PBEsol (partly with r²SCAN force constants) + T-matrix and Boltzmann transport run on 3C-SiC (space group F-43m), La on Si's site, neutral, 1 unpaired electron (remark: the same calculation in r2SCAN missed its lab check; leaves out scattering by the defect's spin or reorientation; may not be converged in the phonon mesh; from a small supercell, whose images affect the defect strongly; sensitive to a small gap between the defect's levels) finished: κ_L at 300 K with 1 × 10¹⁷ defects/cm³ = 467 W/(m K), 300 K lattice thermal conductivity at a defect density of 1E18 cm-3 = 421 W/(m K), k_L (300 K, defect conc. 1e19 cm⁻³) = 303 W/(m K), 300 K lattice thermal conductivity at a defect density of 1E20 cm-3 = 119 W/(m K)
r2SCAN run on amorphous multicomponent oxide with In, Ga and Zn cations in a mole ratio of 3:1:2, O atom (bonded to 2 In and 2 Zn; 3.30 Å from the defect) at an O vacancy (charge 0; the missing O was bonded to 1 In, 1 Ga and 2 Zn; nearest metals In at 1.4 Å, Zn at 1.8 Å, Zn at 2.6 Å, Ga at 3.0 Å and Ga at 3.6 Å) (remark: such values missed their lab check; a learned potential made the glass) finished: C_Q(¹⁷O) = -1.96 MHz, asymmetry η_Q of the quadrupole coupling tensor = 0.51
B2GP-PLYP-D3(BJ)//ωB97X-D3(BJ) run on dipolar dissociation (DD) channel e⁻ + GeF2I2 → F⁻ + [GeFI2]⁺ + e⁻ (gas phase) (remark: not checked against measurements) finished: thermodynamic threshold (T = 0 K) = 9.59 eV
r2SCAN run on monoclinic ZrO2 (space group P21/c, monoclinic), (F_{O}–v_{O}) defect complex, charge -1, on the O site with 4 Zr at 2.15 to 2.27 Å and the O site with 3 Zr at 2.05 to 2.16 Å, atom: O with 3 Zr at 2.05 to 2.15 Å, 3.6 Å from the defect finished: ground-state q_Bader(O) = -1.31 e, O Bader charge variation ΔQ with respect to the perfect lattice = -0.01 e